Task: estimate the TASK on r2SCAN geometries result for Mo-doped β-Ga2O3 (C2/m, 2.5% of Ga sites substituted, 9.5×10²⁰ cm⁻³) (dopants: neutral and periodic, site neighbors: 6 O, lattice: undoped r2SCAN, SOC: off) (remark: not checked against measurements).
Answer: calculated mean energy of the lowest majority-spin Mo d level in the gap (above the valence band edge) 2.48 eV, calculated bottom of the lowest majority-spin Mo d level in the gap (above the valence band edge) 2.47 eV, calculated top of the lowest majority-spin Mo d level in the gap (above the valence band edge) 2.49 eV, filling of the lowest majority-spin Mo d level in the gap 100 % and share on Mo of the lowest majority-spin Mo d level in the gap 82 %